Computed values

When an isolated slab with 8 metal-atom layers built from bulk P21/c Hf0.5Zr0.5O2 in the (-101) orientation (Hf and Zr in alternate planes, with 1 H2O taken up on each face per 35 Å² cell) is calculated with r2SCAN+rVV10 (remark: this method missed its lab check), the surface energy (mean of both faces, relative to the crystal and free H2O at 0 K) is 0.91 J/m2 and the adsorption energy per H2O relative to the bare film (negative if favorable) is -1.791 eV. We ran one-shot HSE06 on r2SCAN+rVV10 orbitals and geometries on a freestanding (010) film of orthorhombic TiO2 (brookite, space group Pbca) with a thickness of 8 cation layers (indexed on a 9.2 × 5.4 × 5.1 Å cell, bare) (remark: not checked against measurements) and found that its surface energy (mean of both faces) is 0.91 J/m2. When a free-standing (0001) film of 8 cation layers cut from α (corundum, R-3c) Al2O3 (indexed on a 4.8 × 4.8 × 13.0 Å cell, bare) is calculated with one-shot HSE06 on r2SCAN+rVV10 orbitals and geometries (remark: not checked against measurements), the surface energy (mean of both faces) is 1.74 J/m2 and the energy relative to the bulk α (corundum, R-3c) phase is 265.9 meV per cation. We ran one-shot HSE06 on r2SCAN+rVV10 orbitals and geometries on a freestanding ZrO2 membrane with (110) faces and 8 cation layers, derived from the polar oIII polymorph (Pca2_1) (polar axis c, with 3 × (O replaced by NH) on each face per 37 Å² cell) (remark: not checked against measurements) and found that its surface energy (mean of both faces, relative to the crystal and free NH3 and H2O at 0 K) is 2.83 J/m2, its E_rel w.r.t. bulk monoclinic P21/c, NH3(g) and H2O(g) at 0 K is 883.2 meV per cation, its parent-crystal ΔE vs. bulk monoclinic (P21/c) is 62.4 meV per cation and its ΔE per O → NH substitution vs. the bare slab (NH3 in, H2O out, negative if favorable) is 1.005 eV. We ran r2SCAN+rVV10 on a free-standing (0001) film of 4 cation layers cut from wurtzite (P63mc) ZnO (2×2 cell, with 1 × (O²⁻ added on the positive face and O²⁻ taken off on the negative face) per 36 Å² cell) (remark: not checked against measurements) and found that its surface energy (mean of both faces) is 1.77 J/m2, its relative energy (bulk P63mc wurtzite taken as zero) is 500.3 meV per cation and its E_vac(P+ face) − E_vac(P− face) is -0.04 eV. When a free-standing (100) film of 6 cation layers cut from cubic (Fm-3m) HfO2 (bare, held to its symmetry) is calculated with one-shot HSE06 on r2SCAN+rVV10 orbitals and geometries (remark: not checked against measurements; keeps its phase only while its symmetry is held), the surface energy (mean of both faces) is 2.51 J/m2 and the total energy relative to the bulk m-phase (P21/c) is 901.7 meV per cation. We ran r2SCAN+rVV10//rev-vdW-DF2 on CoSi2(1 1 1) (#225) (outer planes as cut: Si/Si/Co/Si at depths of 0.0/1.5/2.3/3.1 Å) (remark: not checked against measurements) and found that its surface energy (at mid-range chemical potentials) is 2.40 J/m2. When Al3Sc(2 2 1) (L12 structure, unreconstructed, vicinal to (111), second lowest-energy edge termination in PBEsol at midway chemical potentials, whose least coordinated atom is Al with 7 neighbours, with 0.33 fewer Sc atoms per period than the crystal and its terraces would have) is calculated with r2SCAN+rVV10 on rescaled PBEsol geometries (remark: not checked against measurements), the surface energy (chemical potentials midway between the pure elements' limits) is 1.68 J/m2. We ran rev-vdW-DF2 on TiSi(1 1 1) (#62) (outer planes as cut: Si/Ti/Ti/Si at depths of 0.0/0.3/0.5/0.8 Å, axes: 6.5 × 3.6 × 5.0 Å) (remark: not checked against measurements) and found that its surface energy is 2.46 J/m2. We ran LDA on r2SCAN+rVV10 geometries on a free-standing (100) film of 6 cation layers cut from cubic (fluorite, Fm-3m) CeO2 (with 2 H2O taken up on each face per 29 Å² cell) (remark: the same calculation in r2SCAN+rVV10 missed its lab check) and found that its surface energy (mean of both faces, relative to the crystal and free H2O at 0 K) is -0.28 J/m2 and its adsorption energy per H2O relative to the bare film (negative if favorable) is -2.014 eV. We ran rev-vdW-DF2 on Mo5Si3(1 0 0) (#140) (outer planes as cut: Si2/Mo2/Mo2/Si2 at depths of 0.0/0.6/1.0/1.6 Å, axes: 9.7 × 9.7 × 4.9 Å) (remark: not checked against measurements) and found that its surface energy (at mid-range chemical potentials) is 2.57 J/m2, its surface energy (Si-poor limit) is 2.59 J/m2 and its surface energy (Si-rich limit) is 2.55 J/m2. When RhSi(1 0 2) (#62) (outer planes as cut: Si/Rh/Si/RhSi at depths of 0.0/0.3/0.4/0.8 Å, axes: 5.6 × 3.1 × 6.4 Å) is calculated with rev-vdW-DF2 (remark: not checked against measurements), the surface energy (at mid-range chemical potentials) is 2.16 J/m2, the surface energy (Si-poor limit) is 2.36 J/m2 and the surface energy (Si-rich limit) is 1.96 J/m2.